the Ti-W compound TiW (space group Pm$\bar{3}$m, cubic) was studied in SevenNet-l3i5 (machine-learned potential), where its volume equals 16 Å³ per atom.